First-principles data

## kesterite Cu2ZnSnSe4 [I-4], Ni substituting for Sn, 1 in 5
r²SCAN results
total spin magnetic moment of the cell: 2 μB
highest spin magnetic moment among all atomic sites: 1.262 μB

## tetragonal CrN<sub>4</sub>Ti<sub>2</sub>Zr [P4/mmm], substitutional Nb on the Zr site (Nb<sub>Zr</sub>), 1 in 4
HISS results
remark: doubtful
total spin magnetic moment of the cell: 6.42 μB